We ran r²SCAN on a (0001)-oriented surface of Li3AcAs2 in P-3m1 and found that its surface formation energy is 0.57 J m⁻².
When the (112) surface of Ga2S3 in I41/amd is calculated with r²SCAN, the surface formation energy is 0.28 J m⁻².
When a (1 1 0)-oriented surface of CoMnN2 in I-42d is calculated with r²SCAN, the surface formation energy is 1.58 J m⁻².
We ran r²SCAN on a (0 0 1)-oriented surface of La4CrHfRu2O12 in P21/c (remark: may be polar) and found that its surface formation energy is 1.69 J m⁻².
When a (2 0 1)-oriented surface of MgCdS2 in P41212 is calculated with r2SCAN+rVV10, the surface formation energy is 0.56 J m⁻².
When the (001) surface of ZrTaRu2SbTe in P-4m2 is calculated with r²SCAN (remark: may be polar), the surface formation energy is 1.88 J m⁻².
We ran r2SCAN+rVV10 on a (1 0 1)-oriented surface of Sc3RuBr4 in P21/m and found that its surface formation energy is 0.15 J m⁻².
We ran r²SCAN on a (1 0 0)-oriented surface of Sc2Os in I4/mcm and found that its surface formation energy is 1.54 J m⁻².
When a (0 2 1)-oriented surface of Pt4Cu2ZnAl in Cmmm is calculated with r²SCAN, the surface formation energy is 1.86 J m⁻².
We ran r²SCAN on the (110) surface of Ti8Ta17W7 in Fm-3m and found that its surface formation energy is 2.52 J m⁻².
When a (1 1 1)-oriented surface of Rh2SnAs in Pmn21 is calculated with r2SCAN+rVV10, the surface formation energy is 1.70 J m⁻².
We ran r²SCAN on a (3 1 -1)-oriented surface of strontium dialuminate in C2/c and found that its surface formation energy is 1.34 J m⁻².